Computed values

| compound | symmetry | functional | result |
|---|---|---|---|
| monoclinic C10H8Cl2N2OPb | C2 | r2SCAN+rVV10 | average QTAIM atomic volume of N 12.5 Å3; average QTAIM atomic volume of H 6.0 Å3; average QTAIM atomic volume of Pb 23.5 Å3; average QTAIM atomic volume of C 10.6 Å3; average QTAIM atomic volume of O 16.5 Å3; average QTAIM atomic volume of Cl 34.0 Å3 |
| orthorhombic TaCoTe4 | Pmn21 | r2SCAN+rVV10 | average QTAIM atomic volume of Co 12.1 Å3; average QTAIM atomic volume of Ta 15.2 Å3; average QTAIM atomic volume of Te 31.5 Å3 |
| turquoise (CuAl6(PO4)4(OH)8·4H2O) | - | r2SCAN+U | average QTAIM atomic volume of Cu 9.7 Å3; average QTAIM atomic volume of Al 3.2 Å3; average QTAIM atomic volume of H 1.6 Å3; average QTAIM atomic volume of P 2.7 Å3; average QTAIM atomic volume of O 14.0 Å3 |
| monoclinic BiAgCsBr6 | C2 | r2SCAN+rVV10 | average QTAIM atomic volume of Cs 40.5 Å3; average QTAIM atomic volume of Ag 18.4 Å3; average QTAIM atomic volume of Bi 22.3 Å3; average QTAIM atomic volume of Br 40.8 Å3 |
| orthorhombic TaLi2CsSe4 | Ama2 | r2SCAN+rVV10 | average QTAIM atomic volume of Cs 40.7 Å3; average QTAIM atomic volume of Li 3.8 Å3; average QTAIM atomic volume of Ta 16.1 Å3; average QTAIM atomic volume of Se 44.6 Å3 |
| orthorhombic TiNaRb2F6 | Immm | r2SCAN+U | average QTAIM atomic volume of Rb 23.8 Å3; average QTAIM atomic volume of Na 7.8 Å3; average QTAIM atomic volume of Ti 7.9 Å3; average QTAIM atomic volume of F 15.1 Å3 |
| Sc5RhCu4 | P4/mmm | r²SCAN | average QTAIM atomic volume of Sc 11.3 Å3; average QTAIM atomic volume of Rh 24.3 Å3; average QTAIM atomic volume of Cu 22.0 Å3 |
| LaTiS3 | Pnma | r²SCAN | average QTAIM atomic volume of La 19.9 Å3; average QTAIM atomic volume of Ti 9.7 Å3; average QTAIM atomic volume of S 24.1 Å3 |
| monoclinic V4CrFeO12 | C2 | r2SCAN+U | average QTAIM atomic volume of Fe 8.2 Å3; average QTAIM atomic volume of Cr 7.5 Å3; average QTAIM atomic volume of V 7.7 Å3; average QTAIM atomic volume of O 15.4 Å3 |
| monoclinic Ga8Cu2Pd | C2/m | r²SCAN | average QTAIM atomic volume of Pd 19.6 Å3; average QTAIM atomic volume of Cu 14.4 Å3; average QTAIM atomic volume of Ga 16.2 Å3 |
| Na3Y2CrO6 | C2/m | r2SCAN+U | average QTAIM atomic volume of Na 8.2 Å3; average QTAIM atomic volume of Y 12.3 Å3; average QTAIM atomic volume of Cr 8.4 Å3; average QTAIM atomic volume of O 15.6 Å3 |
| Ni4GeVO8 | I-4m2 | r2SCAN+U | average QTAIM atomic volume of Ni 8.3 Å3; average QTAIM atomic volume of Ge 8.0 Å3; average QTAIM atomic volume of V 8.2 Å3; average QTAIM atomic volume of O 11.4 Å3 |
| monoclinic NbHf5N6 | C2/m | r²SCAN | average QTAIM atomic volume of Hf 10.8 Å3; average QTAIM atomic volume of Nb 13.2 Å3; average QTAIM atomic volume of N 11.8 Å3 |
| Y2BiIrO8 | Cmmm | r²SCAN | average QTAIM atomic volume of Y 12.3 Å3; average QTAIM atomic volume of Bi 14.2 Å3; average QTAIM atomic volume of Ir 11.5 Å3; average QTAIM atomic volume of O 14.2 Å3 |
| tetragonal InCu5Sr | I-4m2 | r²SCAN | average QTAIM atomic volume of Sr 16.8 Å3; average QTAIM atomic volume of Cu 15.8 Å3; average QTAIM atomic volume of In 18.8 Å3 |
| rhombohedral Ga2RuMgSc4 | R-3m | r²SCAN | average QTAIM atomic volume of Sc 12.2 Å3; average QTAIM atomic volume of Mg 8.9 Å3; average QTAIM atomic volume of Ru 28.7 Å3; average QTAIM atomic volume of Ga 31.8 Å3 |